At the LDA level, orthorhombic VTa2NbO8 in Pmmm shows a magnetization M of 0.19 μB per atom.
According to r2SCAN, orthorhombic TiHf2VO8 in Pmmm has a magnetization M of 0.08 μB per atom.
At the WC level, trigonal FePt5 in P-3m1 shows a magnetization M of 0.59 μB per atom.
At the PBEsol level, tetragonal Pb2MnN2 in I4/mmm shows a magnetization M of 0.60 μB per atom.
According to PBEsol, cubic Fe2CoGa in Fm-3m has a magnetization M of 1.41 μB per atom. As measured, it has a saturation moment per atom of 1.27 μB (L2_1).
At the LDA (VWN) level, tetragonal CsTiICl2 in P4/mmm (-2.25% strain along the [100] axis, no transverse cell relaxation) shows a magnetization M of 0.40 μB per atom.
At the r2SCAN level, triclinic Ni3Ta2O8 in P-1 shows a magnetization M of 0.46 μB per atom.
At the PBEsol level, orthorhombic Co3NiSi2 in Amm2 shows a magnetization M of 0.19 μB per atom.